Computed values

crystal & space group & system & method & out-of-plane strain ε$_⊥$ for the (0001) orientation [%] \\
\hline
rhombohedral MgZnGe$_2$O$_6$ & R3 & +3% biaxial strain in the (0001) plane & DFT-PBEsol & -1.856 \\
rhombohedral Sc$_6$InN$_7$ & R$\bar{3}$m & +1.5% biaxial strain in the (0001) plane & DFT-PBEsol & -0.723 \\
trigonal Al$_2$InGa$_3$Sb$_6$ & P31m & -1.2% biaxial strain in the (0001) plane & DFT-PBEsol & 0.536 \\
hexagonal ScTaInC & P6$_3$mc & -1.6% biaxial strain in the (0001) plane & DFT-PBEsol & 0.817 \\
rhombohedral Nb$_2$CN & R$\bar{3}$m & -0.75% biaxial strain in the (0001) plane & DFT-PBEsol & 0.688 \\
trigonal MnFe$_2$ & P$\bar{3}$m1 & -1.5% biaxial strain in the (0001) plane & DFT-PBE & 1.091 \\
hexagonal LiNa$_2$CuSe$_2$ & P$\bar{6}$m2 & -0.5% biaxial strain in the (0001) plane & DFT-PBEsol & 0.502 \\
WTi2V2C5 & R3m & +2.4% biaxial strain in the (0001) plane & DFT-PBE & -1.497 \\
WCo2Ni2Si7 & R3m & -0.5% biaxial strain in the (0001) plane & DFT-PBEsol & 0.389 \\
hexagonal Nb$_4$C$_2$PS & P$\bar{6}$m2 & +2.4% biaxial strain in the (0001) plane & DFT-PBE & -2.123 \\
HfZr3C3N & R3m & +2.4% biaxial strain in the (0001) plane & DFT-r2SCAN & -1.168 \\
rhombohedral ordered Ga$_{0.5}$Al$_{1.5}$O$_3$ & R3 & +0.75% biaxial strain in the (0001) plane & DFT (LDA) & -0.432 \\